First-principles data

* SiO2 (amorphous, dried, strained and exposed Si, free OH: 1.4/nm²), C atom (bonded to 2 H and 2 C; the higher in binding energy of 2 such) of intact adsorbed BuSH, coverage 0.69 per nm²: r2SCAN on r2SCAN+rVV10 geometries (remark: one small patch, and a learned potential made the glass; the surface is metastable, as it has a lower form) initial-state Bader charge of C (no core hole) 0.05 e, Bader charge of C with the core hole (hole charge included) -1.05 e, extra electrons in the adsorbate's Bader volumes with the core hole relative to the ground state (overestimate of charge transfer) 0.09
* gaseous triethylaluminium (AlEt3), C atom (bonded to 2 H, C and Al; one of 3 alike), isolated molecule: r2SCAN on r2SCAN+rVV10 geometries initial-state Bader charge of C (no core hole) -0.70 e, Bader charge of C with the core hole (hole charge included) -1.33 e
* bare, unpassivated (10-10) GaN, C atom (in C2H5S; bonded to 2 H, C and S) of reacted EtSH (split into C2H5S (on Ga) and H (on N)), coverage 1.01 per nm²: r2SCAN on r2SCAN+rVV10 geometries (remark: other products may be lower) initial-state Bader charge of C (no core hole) -0.06 e, Bader charge of C with the core hole (hole charge included) -1.07 e, extra electrons in the adsorbate's Bader volumes with the core hole relative to the ground state (overestimate of charge transfer) 0.21
* alpha-aluminum(III) oxide (space group R-3c), C interstitial, charge 0, atom: C with 1 O at 1.31 Å and 2 Al at 1.91 to 1.96 Å, part of the defect: DFT (r2SCAN) ground-state partial charge on carbon from Bader analysis -0.34 e
* hydroxylated β-Ga2O3(010) (5.8 terminal OH/nm², 5.8 bridging OH/nm²), C atom (in C9H24HfN3; bonded to 3 H and C; one of 3 alike) of the adsorbed product of the step O-H* + Hf(NEtMe)4 → O-Hf(NEtMe)3* + HNEtMe, coverage 0.73 per nm²: r2SCAN on r2SCAN+rVV10 geometries (remark: the product may have lower forms) initial-state Bader charge of C (no core hole) 0.05 e, Bader charge of C with the core hole (hole charge included) -1.08 e, extra electrons in the adsorbate's Bader volumes with the core hole relative to the ground state (overestimate of charge transfer) 0.07, range (max − min) of C 1s shifts over like atoms in the initial-state approximation 0.29 eV
* clean (001) face of TiSi2 in the C54 structure, C atom (in C4H10Ga; bonded to 2 H, C and Ga) of reacted GaEt3 (split into C4H10Ga (on Si and Ti) and C2H5 (on Si and Ti)), coverage 0.64 per nm²: r2SCAN on r2SCAN+rVV10 geometries (remark: the thin slab distorts; the surface is metastable, as it has a lower form; other products may be lower) initial-state Bader charge of C (no core hole) -0.27 e, Bader charge of C with the core hole (hole charge included) -1.16 e, extra electrons in the adsorbate's Bader volumes with the core hole relative to the ground state (overestimate of charge transfer) 0.62
* bare Rh(111) surface, C atom (in CH3In; bonded to 3 H and In) of reacted InMe3 (split into CH3In (on Rh) and 2 × CH3 (on Rh)), coverage 1.01 per nm²: r2SCAN on r2SCAN+rVV10 geometries (remark: other products may be lower) initial-state Bader charge of C (no core hole) -0.40 e
* clean (100) surface of silicon with p(2×2) ordering of buckled dimers, C atom (bonded to H and 2 C) of intact adsorbed hexafluoroacetylacetone (enol), coverage 0.85 per nm²: r2SCAN on r2SCAN+rVV10 geometries (remark: less sure, as electrons probably drifted into a level that the hole pulls down) Bader charge of C with the core hole (hole charge included) -1.21 e, extra electrons in the adsorbate's Bader volumes with the core hole relative to the ground state (overestimate of charge transfer) 0.28
* OH-terminated m-HfO2(-111) (terminal OH: 2.3 nm⁻², bridging OH: 2.3 nm⁻²), C atom (bonded to F and 2 C, and to Hf of the surface) of intact adsorbed hexafluorobutadiene, coverage 0.76 per nm²: r2SCAN on r2SCAN+rVV10 geometries (remark: a bond of the surface opens) initial-state Bader charge of C (no core hole) 0.30 e, Bader charge of C with the core hole (hole charge included) -0.44 e, extra electrons in the adsorbate's Bader volumes with the core hole relative to the ground state (overestimate of charge transfer) 0.30
* Si2N2O (disilicon dinitride oxide) (space group Cmc2_1), C–P defect pair (C(N)–P(Si)), charge 0, atom: C with 1 P at 1.65 Å and 2 Si at 1.78 Å, part of the defect: DFT (r2SCAN) ground-state partial charge on carbon from Bader analysis -2.58 e
* 0.25 ML O(hcp)/Ru(0001)-(2×2), C atom (bonded to 3 H and N; one of 10 alike) of intact adsorbed Ta(NMe2)5, coverage 0.99 per nm²: r2SCAN on r2SCAN+rVV10 geometries initial-state Bader charge of C (no core hole) 0.40 e, range (max − min) of C 1s shifts over like atoms in the initial-state approximation 0.71 eV
* Si3N4 (amorphous, 4.3 NH2 + 4.3 NH per nm²), C atom (bonded to 3 H and N; one of 8 alike) of intact adsorbed Mo(NMe2)4, coverage 0.86 per nm²: r2SCAN on r2SCAN+rVV10 geometries (remark: one small patch, and a learned potential made the glass; the surface is metastable, as it has a lower form; partly dissociated, with a bond stretched by over 18%; a bond of the surface opens) initial-state Bader charge of C (no core hole) 0.33 e, Bader charge of C with the core hole (hole charge included) -0.81 e, extra electrons in the adsorbate's Bader volumes with the core hole relative to the ground state (overestimate of charge transfer) 0.12, range (max − min) of C 1s shifts over like atoms in the initial-state approximation 0.74 eV
* bare W(110), C atom (bonded to H and 2 C, and to W of the surface; one of 2 alike) of intact adsorbed PhSH, coverage 0.88 per nm²: r2SCAN on r2SCAN+rVV10 geometries (remark: at best metastable, as a reacted form is lower) initial-state Bader charge of C (no core hole) -0.20 e, Bader charge of C with the core hole (hole charge included) -1.25 e, extra electrons in the adsorbate's Bader volumes with the core hole relative to the ground state (overestimate of charge transfer) 0.85
* bare, unpassivated (100) TiN, C atom (bonded to 3 H and C) of intact adsorbed Si(nPr)Cl3, coverage 0.86 per nm²: r2SCAN on r2SCAN+rVV10 geometries (remark: at best metastable, as a reacted form is lower; a bond of the surface opens) initial-state Bader charge of C (no core hole) 0.09 e
* 0.25 ML O(fcc)/Ir(111)-(2×2), C atom (bonded to 3 H and C) of intact adsorbed (1,3-cyclohexadiene)(methylcyclopentadienyl)iridium, coverage 0.98 per nm²: r2SCAN on r2SCAN+rVV10 geometries initial-state Bader charge of C (no core hole) 0.02 e
* 0.5 ML O(3-fold hollow)/Mo(110)-(2×1), C atom (in C6H15O3Si; bonded to 2 H, O and C; one of 3 alike) of reacted Si(OEt)4 (split into C6H15O3Si (on Mo and O) and C2H5O (on Mo)), coverage 0.89 per nm²: r2SCAN on r2SCAN+rVV10 geometries (remark: other products may be lower; the hole is probably overscreened in this small cell) Bader charge of C with the core hole (hole charge included) -0.56 e, extra electrons in the adsorbate's Bader volumes with the core hole relative to the ground state (overestimate of charge transfer) 0.31
* gaseous dimanganese decacarbonyl (Mn2(CO)10), C atom (bonded to O and Mn; one of 10 alike), isolated molecule: r2SCAN on r2SCAN+rVV10 geometries initial-state Bader charge of C (no core hole) 0.95 e, Bader charge of C with the core hole (hole charge included) 0.36 e, range (max − min) of C 1s shifts over like atoms in the initial-state approximation 0.23 eV
* bare Al(111), C atom (bonded to 2 C and N) of intact adsorbed aniline, coverage 0.91 per nm²: r2SCAN on r2SCAN+rVV10 geometries initial-state Bader charge of C (no core hole) 0.25 e, Bader charge of C with the core hole (hole charge included) -0.90 e, extra electrons in the adsorbate's Bader volumes with the core hole relative to the ground state (overestimate of charge transfer) 0.76
* bare Co(0001) surface, C atom (in CH3S; bonded to 3 H and S) of reacted MeSH (split into CH3S (on Co) and H (on Co)), coverage 1.19 per nm²: r2SCAN on r2SCAN+rVV10 geometries (remark: other products may be lower) initial-state Bader charge of C (no core hole) -0.11 e, Bader charge of C with the core hole (hole charge included) -1.09 e, extra electrons in the adsorbate's Bader volumes with the core hole relative to the ground state (overestimate of charge transfer) 0.69
* (-111)-oriented monoclinic ZrO2 after surface hydroxylation (4.5 × 10¹⁴ OH/cm² in bridging sites), C atom (bonded to H and 2 C; one of 5 alike) of intact adsorbed aniline, coverage 0.75 per nm²: r2SCAN on r2SCAN+rVV10 geometries (remark: a bond of the surface opens) initial-state Bader charge of C (no core hole) 0.07 e, Bader charge of C with the core hole (hole charge included) -1.25 e, extra electrons in the adsorbate's Bader volumes with the core hole relative to the ground state (overestimate of charge transfer) 0.14, range (max − min) of C 1s shifts over like atoms in the initial-state approximation 0.25 eV
* bare, unpassivated (110) RuAl, C atom (bonded to H, 2 C and Co; one of 5 alike) of intact adsorbed CoCp(CO)2, coverage 1.00 per nm²: r2SCAN on r2SCAN+rVV10 geometries initial-state Bader charge of C (no core hole) -0.14 e, Bader charge of C with the core hole (hole charge included) -1.26 e, extra electrons in the adsorbate's Bader volumes with the core hole relative to the ground state (overestimate of charge transfer) 0.74, range (max − min) of C 1s shifts over like atoms in the initial-state approximation 0.23 eV
* 4H-carborundum (space group P6_3mc), P–vacancy defect pair (P(C)–V(C)), 4H polytype, charge -1, on the C site with 4 Si at 1.88 to 1.90 Å: DFT (r2SCAN) C Bader charge (mean of 2 atoms, 3.3 Å from defect centre) -2.73 e, partial charge q from Bader analysis of one Si atom 3.4 Å away from the defect center, the lower in signed value of 2 types there 1.68 e, Bader charge on a single Si atom at 3.4 Å from the defect centre, the higher of 2 distinct values there 1.74 e, partial charge q from Bader analysis of one Si atom 4.6 Å away from the defect center, the lower in signed value of 2 types there 1.80 e, Bader charge on a single Si atom at 4.6 Å from the defect centre, the higher of 2 distinct values there 2.74 e
* bare (010) surface of NiSi (space group Pnma, b < a and b < c), C atom (bonded to 2 H, N and C; one of 2 alike) of intact adsorbed HNEt2, coverage 0.89 per nm²: r2SCAN on r2SCAN+rVV10 geometries (remark: the thin slab distorts; the surface is metastable, as it has a lower form) initial-state Bader charge of C (no core hole) 0.27 e, Bader charge of C with the core hole (hole charge included) -0.81 e, extra electrons in the adsorbate's Bader volumes with the core hole relative to the ground state (overestimate of charge transfer) 0.34, range (max − min) of C 1s shifts over like atoms in the initial-state approximation 0.11 eV
* amorphous InGaZnO4 with 6.9 OH per nm², C atom (bonded to 2 H and C, and to O of the surface) of intact adsorbed C2H4, coverage 0.86 per nm²: r2SCAN on r2SCAN+rVV10 geometries (remark: one small patch, and a learned potential made the glass; the surface is metastable, as it has a lower form; a bond of the surface opens) initial-state Bader charge of C (no core hole) 0.48 e, Bader charge of C with the core hole (hole charge included) -0.53 e, extra electrons in the adsorbate's Bader volumes with the core hole relative to the ground state (overestimate of charge transfer) 0.69
* GaAs (space group F-43m), C on Ga's site at the extrinsic stacking fault on (111), charge +1: r2SCAN (VASP) QTAIM charge of C in the site adjacent to the fault plane -0.8 e, distance from C on the site closest to the fault plane to its nearest As neighbor 2.114 Å, off-center displacement of C at the site closest to the fault plane 0.00 Å, Bader charge on C in the bulk-like region far from the fault -0.8 e, d_min(C–As) far from the fault 2.117 Å, distance of the C atom from its ideal site in the bulk-like region far from the fault 0.00 Å
* bare, unpassivated (110) NiAl, C atom (bonded to H and 2 C; one of 3 alike) of intact adsorbed pyridine, coverage 1.08 per nm²: r2SCAN on r2SCAN+rVV10 geometries initial-state Bader charge of C (no core hole) -0.08 e, range (max − min) of C 1s shifts over like atoms in the initial-state approximation 0.32 eV
* bare Cu(111) surface, C atom (in C6H16NSi; bonded to 3 H and C; one of 4 alike) of reacted SiH3(NiPr2) (split into C6H16NSi (on Cu) and H (on Cu)), coverage 1.14 per nm²: r2SCAN on r2SCAN+rVV10 geometries (remark: other products may be lower) initial-state Bader charge of C (no core hole) 0.08 e, range (max − min) of C 1s shifts over like atoms in the initial-state approximation 0.05 eV
* Ge (germanium) (space group Fd-3m), carbon at a substitutional germanium site at the extrinsic stacking fault on the (111) plane, charge 0: r2SCAN (VASP) QTAIM charge of C in the site adjacent to the fault plane -1.1 e, distance from C on the site closest to the fault plane to its nearest Ge neighbor 2.111 Å, off-center displacement of C at the site closest to the fault plane 0.00 Å, Bader charge on C in the bulk-like region far from the fault -1.1 e, d_min(C–Ge) far from the fault 2.113 Å, distance of the C atom from its ideal site in the bulk-like region far from the fault 0.00 Å
* OH-terminated anatase TiO2(001) (4.7 terminal OH nm⁻²), C atom (in C6H6N; bonded to N and 2 C) of the adsorbed product of the step OH* + aniline → NHPh* + H2O, coverage 0.78 per nm²: r2SCAN on r2SCAN+rVV10 geometries (remark: the real surface's full reconstruction is left out; the product may have lower forms) initial-state Bader charge of C (no core hole) 0.44 e, Bader charge of C with the core hole (hole charge included) -0.82 e, extra electrons in the adsorbate's Bader volumes with the core hole relative to the ground state (overestimate of charge transfer) 0.23
* ZrN (zirconium(III) nitride) (space group Fm-3m), C interstitial, most stable site, C takes a site of N and pushes that atom out, C next to 1 N, host N displaced off the lattice sites: DFT (r2SCAN) Bader charge on C -1.16 e, carbon atomic volume V from Bader partitioning 11.2 Å³
* gaseous ethyldimethylamine (NEtMe2), C atom (bonded to 3 H and C), isolated molecule: r2SCAN on r2SCAN+rVV10 geometries initial-state Bader charge of C (no core hole) 0.03 e, Bader charge of C with the core hole (hole charge included) -1.13 e
* bare CoSi2(111), ending in a Si-Co-Si trilayer, C atom (in C2H5Zn; bonded to 3 H and C) of reacted ZnEt2 (split into C2H5Zn (on Co and Si) and C2H5 (on Si)), coverage 0.91 per nm²: r2SCAN on r2SCAN+rVV10 geometries (remark: other products may be lower) initial-state Bader charge of C (no core hole) 0.00 e, Bader charge of C with the core hole (hole charge included) -1.10 e, extra electrons in the adsorbate's Bader volumes with the core hole relative to the ground state (overestimate of charge transfer) 0.45